At the TASK level, an O vacancy plus H close to the interface between amorphous Al<sub>2</sub>O<sub>3</sub> and β-phase Ga<sub>2</sub>O<sub>3</sub>(-201) (6.0 Å into β-Ga<sub>2</sub>O<sub>3</sub> from interface 1) (remark: one site in one model; a metastable level in HSE06; the passivant doesn't stay bonded at the defect; the same calculation in HSE06 missed its lab check) shows an E(+2/+1) − E<sub>V</sub>(β-Ga<sub>2</sub>O<sub>3</sub>) of 0.27 eV.

According to HISS, an O vacancy with 2 N in place of 2 O beside it near the interface of amorphous SiO2 on β-Ga2O3(-201) (1.0 Å into β-Ga<sub>2</sub>O<sub>3</sub> from interface 1) (remark: one site in one model; involves a charge at which two N have bonded as N2 or its anion; the defect moves or rebonds away from this site; includes a wider rearrangement of the stack; the same calculation in HSE06 missed its lab check) has an E(+4/+1) − E<sub>V</sub>(β-Ga<sub>2</sub>O<sub>3</sub>) of 2.60 eV.